DFT results

Crystal, Symmetry, System, Method, Result
Ba6MoWO12, R-3, -, GGA-PBEsol, theoretical band gap 2.6 eV
Ca2CoNi3, C2/m, +1.2% uniaxial strain along [010], GGA-PBEsol, DOS within ~0.4 eV of EF 1.048 states/eV per atom; maximum site-projected spin moment 1.007 Bohr magnetons; E(ε) − E(0) 0.799 meV per atom; tension-positive uniaxial stress 1.468 GPa
SnV2S6, "C2/m, no. 12", no spin, rev-vdW-DF2, energy relative to the ferromagnetically initialized configuration 4.88 meV per V atom
Mo2FeGaN, "P4/mmm, no. 123", on the lattice of Cr2FeGaN, GGA-PBEsol, stiffness matrix element C13 282.0 GPa; stiffness matrix element C33 628.3 GPa; stiffness matrix element C44 149.7 GPa; maximum site-projected spin moment 1.002 Bohr magnetons; VRH Poisson's ratio 0.318; polycrystalline longitudinal sound velocity 8.520 km/s